With MS2, we obtain for KLaHf2O6 in P4/mmm (remark: doubtful: it includes the strain energy of another functional's geometry) a formation enthalpy of -3.46 eV/atom.
With PBEsol, we obtain for monoclinic In5AlP6 in Cm (-1% uniaxial strain parallel to [001]) a directionally averaged hole effective mass (harmonic mean) of 0.169 m_0, a ΔE vs. the undeformed cell of 0.732 meV/atom and a uniaxial stress (+ tensile, − compressive) of -0.941 GPa.
With PBE, we obtain for GaSc2BN4 in Pm (on the lattice of GaAl2BN4) a directionally averaged hole effective mass (harmonic mean) of 1.337 m_0.
Calculations on monoclinic CuTe2Br in P2_1/c with PBE+D3(BJ) yield a calculated smallest valence-to-conduction band gap at the same k-point of 0.697 eV. When CuTe2Br (P21/c) is measured, the optical gap is 1.2 eV (single crystal, 298 K, spectral reflectance).